{"formula": "LiAg₃S₂", "sg": "No. 72", "case": "+0.75% uniaxial strain parallel to [100]", "xc": "GGA-PBEsol", "average volume per atom [Å3/atom]": 20.7}
{"formula": "CoIrGeSi", "sg": "No. 4", "xc": "GGA-PBEsol", "average volume per atom [Å3/atom]": 12.7}